When titanium aluminide [Pmm2] is calculated with PET-OMat-S (machine-learned potential), the ΔE relative to the Pmmm configuration is -28.59 meV per atom.
We ran PBE+D3(BJ) on Pt2S3Se [P3m1] and found that its density is 8.755 g cm⁻³, its mean nearest-neighbour distance is 2.423 angstrom, its unit-cell parameter a is 3.628 angstrom, its c-axis lattice parameter is 9.407 angstrom and its average nearest-neighbor distance at the 6-coordinate Pt site is 2.429 angstrom.